First-principles data

crystal	symmetry	functional	result
rubidium iron fluoride (RbFeF<sub>6</sub>)	R-3m	DFT (PBEsol)	mean atomic volume 16 A^3/atom
AuPd<sub>2</sub>In<sub>3</sub> intermetallic	P4/mmm	DFT (PBEsol)	ρλ along the c-axis 13.40 10⁻¹⁶ Ω m²